{"formula": "AgZnGa", "sg": "P3m1", "xc": "DFT-PBEsol", "bulk modulus [GPa]": 90}
{"formula": "VSe2", "sg": "P63/mmc", "case": "neutral V vacancy (site 1 of 2), 36-atom cell, V-rich", "xc": "rVV10", "formation energy [eV]": 3.3}
{"formula": "Y₂Ru₂BSi₂", "sg": "C2/m", "xc": "DFT-PBEsol", "density of states within about 0.4 eV of the Fermi level [states/eV per atom]": 0.444}
{"formula": "Ru₃CoAgAl₅", "sg": "Cm", "case": "Pd replacing Ru (Pd_Ru) (next to 1 Ag, 7 Al, 2 Co and 4 Ru), 1 in 9", "xc": "DFT-PBEsol", "density of states within about 0.4 eV of the Fermi level [states/eV per atom]": 0.554, "spin polarisation near the Fermi level [%]": -27.81, "net spin moment of the cell [μB]": 6.427, "largest spin moment on one atom [μB]": 1.723}
{"formula": "Hf6Sn2Ge", "sg": "P-62m", "xc": "PET-OMAD-S (machine-learned potential)", "lowest optical phonon at the zone centre (negative if imaginary) [cm⁻¹]": 76.04}
{"formula": "SnSi₂Ge₃", "sg": "P2₁", "case": "Bi replacing Sn (Bi_Sn), 1 in 4", "xc": "DFT-r2SCAN", "remark": "doubtful", "substitution energy [eV]": 1.0}
{"formula": "In₆GaBi₂", "case": "film, in (001) orientation,, about 8 Å thick (on the ordered crystal's own axes)", "xc": "BLYP", "density of states within about 0.2 eV of the Fermi level [states/eV per atom]": 0.473}
{"formula": "NbWS₂Se₂", "sg": "Cm", "case": "neutral interstitial Cu atom (Cuᵢ), 24-atom cell", "xc": "r2SCAN+D3(BJ)", "largest shift of a host atom [Å]": 0.167}
{"formula": "Sn6Ge7Si3", "sg": "Pm", "case": "neutral Si interstitial, 32-atom cell", "xc": "MS1", "theoretical gap between filled and empty levels [eV]": 0.000}
{"formula": "K₂PdF₄", "sg": "P4/mmm", "case": "neutral Pd-site vacancy (V_Pd), 28-atom cell", "xc": "DFT (LDA)", "remark": "doubtful: the moment doesn't fit the electron count, so bands are partly filled on this k-mesh", "theoretical widest gap near the Fermi level [eV]": 2.577, "theoretical gap between filled and empty levels [eV]": 0.000}
{"formula": "NaZn15O16", "sg": "I-43m", "xc": "r2SCAN+D3(BJ)-ATM", "theoretical widest gap near the Fermi level [eV]": 1.396, "theoretical gap between filled and empty levels [eV]": 0.000}
{"formula": "calcite-type AlBO₃", "case": "Mn replacing Al (Mn_Al), 1 in 8", "xc": "DFT-r2SCAN", "net spin moment of the cell [μB]": 4, "largest spin moment on one atom [μB]": 3.779}
{"formula": "ZrSnS₄", "sg": "Imma", "xc": "DFT-r2SCAN", "lattice constant a [Å]": 7.341, "lattice constant b [Å]": 7.382, "lattice constant c [Å]": 10.59, "density [g/cm³]": 3.915, "mean distance to the nearest neighbour [Å]": 2.563, "shortest distance between two atoms [Å]": 2.559}
{"formula": "W2V2S5Te3", "sg": "Pm", "case": "neutral S-on-W antisite (3-fold site), 24-atom cell, from the pure elements", "xc": "DFT (LDA)", "remark": "doubtful: it includes the strain energy of another functional's geometry", "formation energy [eV]": 2.2}
{"formula": "MgRhCuSn", "sg": "F4̄3m", "xc": "DFT-r2SCAN", "lattice constant a [Å]": 6.308}
{"formula": "AuBi₂Sb", "sg": "R3̄m", "xc": "DFT-r2SCAN", "density of states within about 0.4 eV of the Fermi level [states/eV per atom]": 0.446}